Calculated properties

[HSE] cubic BN, complex of a B-site vacancy and an O atom occupying a N lattice site, charge 0, spin 1, about C3v symmetry, nucleus: N with 4 B at 1.56 to 1.58 Å, 2.46 Å from the atom with the most spin, mean of 3 alike: isotropic ¹⁴N hyperfine coupling a = 2.85 MHz, axial ¹⁴N hyperfine coupling b (A∥ = a + 2b) = 1.04 MHz, quadrupole coupling eQVzz/h of ¹⁴N = 0.10 MHz, net spin on the atom (in its Voronoi cell) = 0.031 electrons, net s spin on the atom (in its PAW sphere) = 0.002 electrons, net p spin on the atom (in its PAW sphere) = 0.024 electrons
[harmonic transition-state theory on r2SCAN+rVV10//rev-vdW-DF2] reaction Al(hfac)* → Al* + hfac* on Al-terminated θ-CuAl2(001) precovered with 8.2 F per nm², 1.83 nm² cell, hfac: hexafluoroacetylacetonate (remark: the same calculation in rev-vdW-DF2 missed its lab check on clean surfaces' barriers; the surface itself rearranges; the layer rearranges into a lower form than its reference; an adsorbed state may be short-lived; the barrier may be too high, as the path starts above the reactants' lowest state; the layer rearranges into a higher form than its reference, and a lower one may exist; may include a further rebuilding of the surface): log10 of the backward rate constant in s⁻¹ (300 °C, per site at unit coverages) = -1.1
[ωB97X-D3(BJ)] vapor-phase HI addition to MoOCl3 producing Mo(OH)Cl3I: H-I distance (broken bond, in the product) = 4.20 Å, H-I Mayer bond order (broken bond, in the product) = 0.00, Mo-I distance (new bond in the product) = 2.55 Å, Mo-I Mayer bond order (new bond in the product) = 1.27, H-O distance (new bond in the product) = 0.97 Å, H-O Mayer bond order (new bond in the product) = 0.92
[HSE] 4H-SiC in P63mc, S on C's site next to a vacancy of C, in its lowest form at each charge (remark: not checked against measurements): lowest principal value of the elastic dipole (positive if it expands the crystal) (charge 0) = -7.6 eV, middle principal value of the elastic dipole (positive if it expands the crystal) (charge 0) = 18.9 eV, highest principal value of the elastic dipole (positive if it expands the crystal) (charge 0) = 23.1 eV
[B2GP-PLYP-D3(BJ)//ωB97X-D3(BJ)] gas-phase dissociative ionization e⁻ + MgCp(OtBu) → MgCp⁺ + OtBu + 2 e⁻ (remark: not checked against measurements): thermochemical threshold energy at 0 K = 10.79 eV
[r²SCAN] cubic SrTiO3, Sc atom occupying a Sr lattice site: distance from the Sc atom to its nearest neighbour, O (charge +1) = 2.09 Å, displacement of the Sc atom from the lattice site (charge +1) = 0.74 Å
[ωB97X-D3(BJ)] homogeneous gas-phase protolytic reaction between PtH(CH3)(CO)2 and H2 producing PtH2(CO)2 and CH4: Pt-C distance (reacting bond in the first reactant) = 2.09 Å, Pt-C Mayer bond order (reacting bond in the first reactant) = 0.86, Hirshfeld charge on the Pt in the first reactant = 0.19 e, H-H distance (reacting bond in the second reactant) = 0.76 Å, H-H Mayer bond order (reacting bond in the second reactant) = 1.00
[transition-state theory on r2SCAN+rVV10] organosilicate glass (SiCOH) with one methyl group to each Si (modelled as Si22C22O33H66), reaction Si-CH3 + CH3OH → Si-OCH3 + CH4 of one molecule with one Si-CH3 bond, at one 1.84 Å bond picked as typical, with the attacked Si bonded to 3 O and 1 C, and the leaving C to 3 H and 1 Si at angles of 110°, 111° and 112° to the bond (remark: not checked against measurements; the glass is a bond-switching model; may be several orders of magnitude too high; no tunnelling or back reaction): log10 of the rate constant in s⁻¹ (once the molecule is beside the bond, 25 °C) = -17.1, log10 of the rate per bond in s⁻¹ (in equilibrium with the gas at 1 bar, 25 °C) = -25.6
[r2SCAN+rVV10] Fe_Mo with an adjacent Se vacancy in freestanding single-layer 2H-MoSe2 (remark: such values missed their lab check): transition level above valence band (+1/0) = 0.19 eV, transition level below conduction band (+1/0) = 1.38 eV, transition level relative to the vacuum level (+1/0) = -5.39 eV, transition level above valence band (0/-1) = 1.13 eV, transition level below conduction band (0/-1) = 0.44 eV, transition level relative to the vacuum level (0/-1) = -4.45 eV
[HSE06-D3(BJ)//r2SCAN+rVV10] amorphous Al2O3 with a surface OH concentration of 7.2 × 10¹⁴ cm⁻², etch step *Al + *OH + HI(g) → *Al-I + H2O(g) (HI turning OH into H2O), 1.11 nm² surface cell (remark: not checked against measurements; a higher saddle may lie on the way; a lower path may exist; one patch of a glass that a learned potential made; other bonds change too; the saddle covers only a later part of the step; the surface is metastable, as it has a lower form): activation barrier (from the start of the path) = 0.02 eV, transition-state energy (relative to the separated reactants) = -0.84 eV
[DD-PBE0 on HSE06 geometries] diamond cubic Si in Fd-3m, Pt on Si's site next to Sb on Si's site, charge 0, spin 1/2, about Cs symmetry, nucleus: Pt with 3 Si at 2.30 to 2.33 Å and 1 Sb at 2.55 Å, part of the defect and with the most spin (remark: transition-metal guests' couplings missed their lab check; the orbital term is left out, and may be large): axial ¹⁹⁵Pt hyperfine coupling b (A∥ = a + 2b) = 271 MHz
[HSE] inverse spinel Zn2SnO4 in #91, Au at an interstitial site (remark: a lower state may be missing; the guest may have taken a host atom's site; spin-orbit coupling matters here, and is left out; less sure for a partly filled d or f shell; the host's gap may be too narrow; this method missed its lab check): transition level above valence band (+4/+3) = 0.70 eV, transition level below conduction band (+4/+3) = 2.61 eV, transition level above valence band (+3/+1) = 0.98 eV, transition level below conduction band (+3/+1) = 2.33 eV
[HSE] cubic diamond (C), complex of a substitutional N dopant and a substitutional Mg dopant, q = 0, S = 1/2, approximate Cs symmetry: net spin on all the C atoms = 0.94 electrons, net spin on all the Mg atoms = 0.06 electrons, net spin on all the N atoms = 0.00 electrons
[CCSD(T)//ωB97X-D3(BJ)] gas-phase dissociative electron attachment e⁻ + LaH(OEt)2 → LaH(OEt)⁻ + OEt (remark: not checked against measurements; spin-contaminated; a structure keeps a stray imaginary mode): thermochemical threshold energy at 0 K = 4.02 eV
[LAK on r2SCAN geometries] amorphous phase of In-Ga-Zn-O with 2:1:3 cation stoichiometry, In atom (neighbours O at 2.15, 2.16, 2.19 and 2.44 Å; nearest metal Zn at 3.03 Å; 1.8 Å from the defect) with the most spin in its sphere at an O vacancy with one H 3.0 Å away (charge 0; as H on metal; the missing O was bonded to 2 In and 2 Zn; the metals nearest to the vacant site are In at 1.8 Å, Zn at 2.1 Å, Zn at 2.1 Å, Zn at 2.5 Å and Zn at 3.4 Å) (remark: a learned potential made the glass; the structure isn't a minimum in HSE06; this form is never the stable one in HSE06): net s spin on the atom (in its PAW sphere) = 0.104 electrons, net p spin on the atom (in its PAW sphere) = 0.074 electrons, net d spin on the atom (in its PAW sphere) = 0.004 electrons
[r²SCAN] gallium zinc oxide (amorphous, 1 Ga per 1 Zn), Ga atom (bonded to 5 O; 2.42 Å from the defect) at interstitial H (charge +1; as a hydroxyl; nearest metals Ga at 2.4 Å, Ga at 2.4 Å, Zn at 2.5 Å, Zn at 2.6 Å and Zn at 2.9 Å) (remark: such values missed their lab check; a learned potential made the glass): quadrupole coupling C_Q of ⁷¹Ga = 16.1 MHz, field-gradient asymmetry η = 0.22
[harmonic transition-state theory on rev-vdW-DF2] conversion of adsorbed Mo(NH)I3 to adsorbed Mo(HI)NI2 on Mo/N-terminated β-Mo2N(001) (remark: this method missed its lab check on barriers; the program warned about an electronic state; only an estimate, as no saddle converged): log10 of the forward rate constant in s⁻¹ (200 °C) = -11.5, log10 of the forward rate constant in s⁻¹ (300 °C) = -6.9, log10 of the forward rate constant in s⁻¹ (400 °C) = -3.6
[r2SCAN with HSE06 band edges] trigonal YOF, Si atom occupying a F lattice site, under the most favourable growth conditions for the dopant, Δμ_Si = -0.03 eV and Δμ_F = -5.55 eV relative to the elemental phases (remark: the defect may not keep this charge in a larger cell; an unsure finite-size correction; not checked against measurements): formation energy with Fermi level at valence band top (charge -5) = 35.44 eV
[RPBE//rev-vdW-DF2] reaction H2* → 2 H* on Al-terminated Al3Ta(110) precovered with 15.8 Ta per nm², surface cell area 1.4 nm² (remark: it binds differently on the clean surface): energy of the transition state less that on the clean surface, both relative to the gas = -1.25 eV
[r2SCAN molecular dynamics] initially bare amorphous InGaZnO4 surface with O replaced by 2 Br (0.9 per nm²), recoil ejection of ZnBr from the surface, 12.58 eV recoil along the outward surface normal applied to ZnBr as a unit, bridging ligands included, 2 Zn-O, 1 Zn-Br and 1 Br-Zn surface bonds, Zn 1.53 Å beneath the topmost atom, 1.16 nm² supercell, T = 0 K, single MD trajectory (remark: a learned potential made the glass): greatest force pulling the ZnBr back = 2.80 eV/Å, rise of the ZnBr at the greatest force = 2.58 Å, angle of its flight from the normal (as the ZnBr comes clear) = 40 degrees, kinetic energy of its lateral motion (as the ZnBr comes clear) = 1.35 eV, kinetic energy of its rotation and vibration (as the ZnBr comes clear) = 0.76 eV, kinetic energy of the slab (as the ZnBr comes clear) = 1.07 eV
[HSE06 ΔSCF on r2SCAN geometries] bixbyite In2O3 in #206, complex of a W atom occupying an In lattice site and an Al atom occupying an In lattice site, charge +3, on the In site with 6 O at 2.13 to 2.23 Å, atom: W with 6 O at 1.85 to 2.11 Å, part of the defect (remark: such values missed their lab check, which had only other elements): core-level W 4f binding-energy shift (relative to W on In's site at charge +3) = -0.14 eV
[rev-vdW-DF2] CH3CH2I* dissociation to CH3CHI* + H* on F/Ru(0001) with 11.8 F atoms/nm², surface cell area 1.02 nm² (remark: this method missed its lab check on clean surfaces' barriers; the barrier may be far too high, as the path may not begin at the reactant's lowest pose; the clean surface's value is doubtful): energy of the transition state less that on the clean surface, both relative to the gas = 1.71 eV
[HSE] interstitial H near the HfSiO4/Si(001) interface, 0.2 Å into the amorphous HfSiO4 from interface 2, the lower (001) face of Si against HfSiO4, bonded to 1 O at charge +1, bonded to 1 Si at charge -1, Fermi level at the VBM of Si, against H2 molecules (remark: one site in one model; not checked against measurements): formation energy (charge 0) = 0.64 eV, formation energy (charge -1) = 1.35 eV
[r2SCAN+rVV10] HBr on α-cristobalite SiO2(101) with 4.9 Cl/nm², molecular adsorption, coverage 0.61 nm⁻²: shortest nonbonded distance from adsorbate Br to surface Cl = 3.38 Å, largest change in Br-H bond length on adsorption = 0.002 Å
[ωB97M-V//ωB97X-D3(BJ)] the gas-phase dissociative ionization e⁻ + AlH2(SMe) → AlH2 + SMe⁺ (rearranged) + 2 e⁻ (remark: not checked against measurements): thermochemical threshold energy at 0 K = 11.80 eV
[GGA-PBEsol] GaSb, Al at an interstitial site, defect charge of +1 (remark: from a small supercell, whose images affect the defect strongly; the host's gap nearly or wholly closes in this functional): stretching force constant between Al and Ga (the 4 nearest Ga) = 2.2 eV/Å², stretching force constant between Al and Sb (the 6 nearest Sb) = 1.2 eV/Å²
[optB88-vdW//rev-vdW-DF2] the reaction Co(CH2CHCH2)(CO)3* → Co(CH2CHCH)(CO)3* + H* on Si-terminated CoSi2(111) precovered with 16.1 Si per nm², 1.49 nm² cell (remark: the same calculation in rev-vdW-DF2 missed its lab check on clean surfaces' barriers; the barrier may be too low, as DFT didn't follow the whole path): activation barrier from the adsorbed reactant = 0.62 eV, energy of the transition state relative to the gas-phase reactant = -0.43 eV
[r2SCAN+rVV10 on r2SCAN geometries] initially bare cubic TaN(100), then modified (N replaced by 3 F: 2.6 per nm²), recoil ejection of F from the surface, outermost F coordinated to 1 Ta of the surface, kicked straight out along the normal, lateral cell area 0.77 nm², 0 K (remark: not checked against measurements; r2SCAN probably overstates the slab's magnetism): frozen-atom removal energy (to take neutral F far away with every atom frozen) = 6.15 eV
[PBEsol ΔSCF on r2SCAN geometries] monoclinic ZrO2, complex of a Hf atom occupying a Zr lattice site and a Ge atom occupying a Zr lattice site, charge -2, atom: Hf with 7 O at 2.05 to 2.26 Å, part of the defect (remark: such values missed their lab check, which had only other elements; the frozen core may make Hf's shifts 10 to 20% too large): core-level Hf 4f binding-energy shift (relative to Hf on Zr's site at charge 0) = -0.40 eV
[r2SCAN on PBEsol geometries] TiSi2 in #70, S randomly substituted for Si, 6.2 defects per 100 lattice sites, i.e. 9% of the Si sublattice: density of states at the Fermi level = 0.25 states/(eV atom)
[r²SCAN] indium zinc oxide (amorphous, 1 In per 2 Zn), Zn atom (with a share of the trapped electrons; neighbours O at 1.93, 1.99 and 2.15 Å; nearest metal Zn at 2.36 Å; 2.96 Å from the defect) at interstitial H (charge -1; as a hydroxyl; nearest metals Zn at 2.2 Å, Zn at 2.5 Å, Zn at 2.6 Å, In at 2.8 Å and In at 2.9 Å) (remark: a learned potential made the glass; it may ionize in a larger cell; metals trap two of the electrons, and in HSE06 such forms are almost never as stable as charge +1): gain of s electrons in the atom's sphere (relative to the same atom without the defect) = 0.10
[r²SCAN] indium zinc oxide (amorphous, 1 In per 3 Zn), O atom (bonded to 5 Zn; to 4 Zn without the defect; 3.17 Å from the defect) at interstitial H (charge -1; as H on metal; nearest metals Zn at 1.6 Å, Zn at 2.4 Å, Zn at 2.4 Å, Zn at 2.7 Å and Zn at 3.2 Å) (remark: such values missed their lab check; a learned potential made the glass; usually not the lowest form at this charge; includes a lasting rearrangement of the glass): quadrupole coupling C_Q of ¹⁷O = 2.63 MHz, field-gradient asymmetry η = 0.78